DFT results

At the harmonic transition-state theory on optB88-vdW//rev-vdW-DF2 level, the reaction Ir(acac)(CO)2* + O* → Ir(CO)2* + CH3C(O)2CHC(CH3)O* on Ir(100) (acac: acetylacetonate) (remark: the same calculation in rev-vdW-DF2 missed its lab check on barriers; only an estimate, as no saddle converged) shows a log10 of the forward rate coefficient in s⁻¹ per surface site at 200 °C, for unit coverages of the reactants of 4.4, a log10 of the forward rate coefficient in s⁻¹ per surface site at 300 °C, for unit coverages of the reactants of 6.0, a log10 of the forward rate coefficient in s⁻¹ per surface site at 400 °C, for unit coverages of the reactants of 7.2 and a common logarithm of the rate constant of the back reaction in s⁻¹ per site, at 300 °C and unit coverages of 5.6.
According to transition-state theory on HSE06-D3(BJ)//r2SCAN+rVV10 with a ωB97M-V cluster correction, the reaction O-SiI3* + NH3 → O-SiI2(NH2)* + HI (co-reactant's ligand exchange; following O-H* + SiI4 → O-SiI3* + HI; the grafted Si is bonded to one O of the surface) on SiO₂(101) (α-cristobalite, 4.9 single silanols/nm²) (1.63 nm² surface cell) (remark: r2SCAN+rVV10 missed its lab check on barriers) has a log10(k_f/s⁻¹) at 300 °C starting from the adsorbed pre-reaction complex of 9.4 and a log10(k_f/s⁻¹) at 400 °C starting from the adsorbed pre-reaction complex of 10.1.
At the HSE06 (partly with r2SCAN force constants) + T-matrix and Boltzmann transport level, interstitial iron (Feᵢ) in hexagonal InN (orientation-averaged, defect charge +2, spin moment 4 μ_B, concentration 1·10²⁰ cm⁻³, neglecting scattering by free electrons and holes) (remark: the same calculation in r2SCAN missed its lab check on dopants that give free carriers; the defect's scattering is probably a little low; leaves out scattering by the defect's spin or reorientation) shows a 200 K lattice thermal conductivity of 80.8 W/(m K), a 400 K lattice thermal conductivity of 43.5 W/(m K) and a 600 K lattice thermal conductivity of 30.9 W/(m K).
At the HSE06 on r2SCAN geometries level, an O atom (bonded to 4 In; 3.27 Å from the defect) at interstitial H (charge +1; as a hydroxyl; nearest metals In at 2.5 Å, Ga at 2.6 Å, In at 2.6 Å, Ga at 2.8 Å and In at 2.8 Å) in non-crystalline In-Ga oxide of metal composition In:Ga = 2:1 (remark: such values missed their lab check; a learned potential made the glass) shows a ¹⁷O C_Q of 4.38 MHz.
According to PBEsol ΔSCF on r2SCAN+rVV10 geometries, an N atom (bonded to 2 C and Si, and to Hf of the surface) of intact adsorbed SiH3(NMe2) on hydroxylated monoclinic HfO₂ (1̄11) facet with 2.3 terminal OH and 2.3 μ-OH groups per nm² (coverage = 0.76/nm2) (remark: its lab check passed, but had no case like this) has a N 1s binding energy (referenced to the vacuum level of the adsorbate-free surface, calibrated to one measured line) of 403.43 eV.
According to r²SCAN, interstitial C paired with interstitial H in cubic Co (Fm3̄m) (108-site supercell, C–H distance 4.98 Å, no shared host neighbors, C coordinated by 6 Co and H by 6 Co) has a local magnetic moment on C of 0.15 Bohr magnetons and a local magnetic moment on H of 0.02 Bohr magnetons.
According to r2SCAN ΔSCF on r2SCAN+rVV10 geometries, a C atom (in C3H9Si; bonded to 3 H and Si; one of 3 alike) of reacted SiMe3Cl (split into C3H10OSi (with OH from the slab, with no bond to the surface) and Cl (on Zn)) on hydroxylated ZnO(101̄0) surface of wurtzite with 3.0 terminal OH, 3.0 bridging OH and 3.0 H₂O molecules per nm² (coverage = 0.75/nm2) (remark: its lab check passed, but had no case like this; other products may be lower) has a C 1s binding energy (referenced to the vacuum level of the adsorbate-free surface, calibrated to one measured line) of 288.86 eV.
According to HSE06 ΔSCF on r2SCAN geometries, a metal with a share of the trapped electrons at interstitial H (charge -1; with two electrons trapped on metals) in a-In–Ga–Zn–O with cation ratio In:Ga:Zn = 2:3:1 (remark: not checked against measurements; a learned potential made the glass; without the cell's charged background, about 0.2 eV higher per unit of positive charge; some sites may ionize in a larger cell; some sites aren't minima in HSE06; most sites include a lasting rearrangement of the glass; most sites are probably less stable than at charge +1) has a mean shift in Ga 2p core-electron binding energy (ΔCEBE) across 20 sites where the atom is gallium, measured from that element's average in the defect-free film of -0.57 eV, a ΔE_B(Ga 2p) relative to the Ga average in the defect-free film (minimum of 20 Ga sites) of -1.00 eV and a highest gallium 2p binding-energy shift among the 20 sites occupied by gallium, with that element's mean in the defect-free film taken as zero of 0.13 eV.
According to transition-state theory on r2SCAN+rVV10, a single Al adatom at a triangular-microfacet step edge (B step) on the (0001) face of Os (remark: this method missed its lab check on barriers) has a Γ_edge per path for hops along the step foot at 25 °C of 1e+09 s⁻¹, a Γ_edge per path for hops along the step foot at 100 °C of 5e+09 s⁻¹, a Γ_edge per path for hops along the step foot at 250 °C of 3.1e+10 s⁻¹ and a Γ_edge per path for hops along the step foot at 400 °C of 8.5e+10 s⁻¹.
At the RPBE level, cubic GaSb (F4̄3m) ((111)[112̄] shear with a fixed superimposed hydrostatic pressure of 4 GPa, other stresses relaxed to their hydrostatic values, stress and strain in excess of the hydrostatic preload) shows a Cauchy shear stress at 1.4% shear strain of 0.35 GPa, a Cauchy shear stress at 3.5% shear strain of 0.82 GPa, a Cauchy shear stress at 7% shear strain of 1.54 GPa, a Cauchy shear stress at 10.5% shear strain of 2.13 GPa, a Cauchy shear stress at 14% shear strain of 2.59 GPa and a Cauchy shear stress at 17.5% shear strain of 2.90 GPa.
According to DD-r2SCAN, a nitrogen atom occupying an oxygen lattice site (NO) in tetragonal ZrSiO₄ (I4₁/amd) (total magnetic moment 0 μB for q = +5 and 1 μB for q = +4, metastable configuration at q = +4) (remark: it has rearranged away from the named sites; the same atoms are lower as another defect; an unsure charge correction) has an offset ΔQ of the potential energy curve minima for charge states +5 and +4 of 9.65 amu^½ Å and a maximum atomic displacement between charge states +5 and +4 of 1.32 Å.
At the ωB97M-V/SMD//B3LYP-D4 level, the third transition state in the aqueous oxidation of the Si-C bond of SiF3-CH2SiH3 (a cluster model of SiC or SiCO) by H2O2 with F⁻ (3 further explicit waters, etchant at 1 mol/L, its parts already together, multistep oxidation; at this point: C-O forms, Si-C breaks and O-O breaks) (remark: probably too high, as this functional overestimates saddles with a long O-O bond) shows a WBI of the Si–C bond to the leaving group of 0.51, an intrinsic atomic orbital (IAO) charge on the Si center of 1.91 e and an IAO-derived partial atomic charge on the C being displaced of -1.02 e.
According to collision theory for hard spheres 5 Å across, the gas-phase abstraction Hf(N(CH3)2)3Cp + OH → Hf(CH3NCH2)(N(CH3)2)2Cp + H2O (remark: not checked against measurements; no saddle was found, and the real rate may be far lower) has an upper-bound log₁₀[k_∞(100 °C)/(cm³ molec⁻¹ s⁻¹)] of -9.3, an upper-bound log₁₀[k_∞(200 °C)/(cm³ molec⁻¹ s⁻¹)] of -9.2, an upper-bound log₁₀[k_∞(300 °C)/(cm³ molec⁻¹ s⁻¹)] of -9.2 and an upper-bound log₁₀[k_∞(400 °C)/(cm³ molec⁻¹ s⁻¹)] of -9.1.
According to r²SCAN, an O atom (bonded to 2 In and 1 Ga; 2.82 Å from the defect) at an O vacancy holding one H (charge +1; as H on metal; the missing O was bonded to 2 In, 1 Ga and 1 Zn; nearest metals In at 2.0 Å, Zn at 2.1 Å, In at 2.4 Å, Ga at 3.0 Å and Ga at 3.3 Å) in amorphous In-Ga-Zn oxide (In:Ga:Zn = 1:3:2) (remark: not checked against measurements; a learned potential made the glass; without the cell's charged background, about 0.2 eV higher per unit of positive charge; with the core hole its sign may differ) has a ΔE_B(O 1s, initial state) with respect to the pristine-film O average of 0.17 eV and an O 1s binding energy shift in the initial-state approximation, relative to the same atom without the defect of 0.15 eV.
At the harmonic transition-state theory on rev-vdW-DF2 level, the reaction Cu(hfac)(cod)* → Cu(cyclo[CH2CH2CHCHCH2CHCHCH])(hfac)* + H* on Al-terminated θ-CuAl2(001) precovered with 15.9 Al per nm² (1.83 nm² cell, cod: 1,5-cyclooctadiene, hfac: hexafluoroacetylacetonate) (remark: this method missed its lab check on clean surfaces' barriers; may be too fast, as any rise to the separated fragments isn't counted) shows a log10 of the probability of reaction per surface impingement from the gas at 300 °C of 0.0.
According to r²SCAN, brittle cleavage on a (111) plane containing an interstitial hydrogen layer in cubic Cu (Fm3̄m) (2.01 H atoms/nm² (1 per 9 primitive surface cells), charge-neutral supercell, cleaved between atomic layers 2.06 Å apart, H on the relaxed cleavage surface) has a partial charge on hydrogen from Bader analysis of -0.30 e, a closest H-Cu contact of 1.724 Å and a z(H) − z(topmost host atom) of 0.92 Å.
According to PBEsol on HSE06 geometries, a copper–carbon defect pair (Cuᵢ–C_O) in α-Al₂O₃ (R3̄c) (charge +1, spin 1, about C1 symmetry, nucleus: O with 4 Al at 1.85 to 2.15 Å and 1 Cu at 1.98 Å, 2.88 Å from the atom with the most spin) has a Fermi contact hyperfine coupling a_iso of ¹⁷O of -17.4 MHz, a ¹⁷O anisotropic hfi parameter (A∥ − a)/2 of -6.83 MHz, a ¹⁷O C_Q of 1.40 MHz and a N↑ − N↓ in the atom's Voronoi cell of 0.076 electrons.
According to r2SCAN+rVV10 with HSE06 band edges, interstitial phosphorus (Pᵢ) in orthorhombic Sb₂S₃ (remark: a lower state may be missing; a charge may not be stable) has a lowest stable charge state of -3 e.
According to rev-vdW-DF2, solid Fe(C10H14O2)(CO)3 (C10H14O2 has SMILES CCCC(=O)OC1=CC=CCC1) (molecular solid, space group: P21/c, formula units per primitive cell: 4) (remark: this method missed its lab check on differences between like compounds; melting and decomposition are ignored; this method overstates metal-organics' vapor pressures, on average over tenfold; this functional's sublimation energies depend on the pseudopotentials) has a decimal logarithm of the saturated vapour pressure in Pa at 25 °C of -1.6, a decimal logarithm of the saturated vapour pressure in Pa at 50 °C of -0.2, a decimal logarithm of the saturated vapour pressure in Pa at 100 °C of 2.1, a decimal logarithm of the saturated vapour pressure in Pa at 150 °C of 3.9 and a solid–vapour equilibrium temperature at 1 Torr of 373 K.
At the r²SCAN level, an O atom (bonded to 2 In and 2 Zn; 3.55 Å from the defect) at interstitial H (charge -1; as a hydroxyl; nearest metals In at 2.7 Å, Zn at 2.7 Å, Ga at 2.8 Å, Zn at 2.8 Å and Zn at 3.3 Å) in amorphous In-Ga-Zn oxide (In:Ga:Zn = 5:1:6) (remark: not checked against measurements; a learned potential made the glass; it may ionize in a larger cell; metals trap two of the electrons, and in HSE06 such forms are almost never as stable as charge +1; without the cell's charged background, about 0.2 eV higher per unit of positive charge; with the core hole its sign may differ) shows a ΔE_B(O 1s, initial state) with respect to the pristine-film O average of -0.52 eV and an O 1s binding energy shift in the initial-state approximation, relative to the same atom without the defect of -0.51 eV.
At the ωB97M-V/SMD//B3LYP-D4 level, the second transition state in the aqueous cleavage of the Ge-O bond of Ge(GeH3)2(OH)-OGeH3 (a cluster model of germanium's native oxide) by acid hydrolysis with H3O⁺ (3 further explicit waters, etchant at 1 mol/L, associative path; at this point: Ge-O breaks and H transfer) shows a WBI of the Ge–O bond to the leaving group of 0.11, an intrinsic atomic orbital (IAO) charge on the Ge center of 0.86 e and an IAO-derived partial atomic charge on the O being displaced of -0.83 e.
At the ωB97X-D3(BJ) level, the post-reaction complex of the ligand exchange MoOF₄ + TiCl₄ → MoOClF₃ + TiCl₃F in the gas phase (spin multiplicity 1) shows a d(Mo–F) for the bond broken by the reaction of 2.33 Å, a Mayer bond order of the Mo–F bond broken in the reaction of 0.21, a d(Ti–Cl) for the bond broken by the reaction of 4.86 Å, a Mayer bond order of the Ti–Cl bond broken in the reaction of 0.00, a distance between the Mo and Cl atoms that become bonded in the reaction of 2.23 Å and a molybdenum-chlorine bond order from Mayer analysis for the bond that the reaction forms of 1.17.
According to RPBE//rev-vdW-DF2, SiH₂I* → SiH₂* + I* on the Si-terminated Mo₅Si₃(110) surface (remark: not checked against measurements) has a ΔE_r (each adsorbed species calculated separately) of -0.30 eV.
At the r2SCAN+rVV10 level, polar orthorhombic (Pca21) ZrO₂ with La on 6.25% of the cation sites and compensating vacancies on 1.56% of the O sites (on a (001) polar-phase template at +3% epitaxial strain, in its own energetically favored orientation, one Zr₃₀La₂O₆₃ quasirandom configuration) shows a volume per cation of 35.76 Å3 and an average biaxial film stress σ_f (compressive negative) of 7.4 GPa.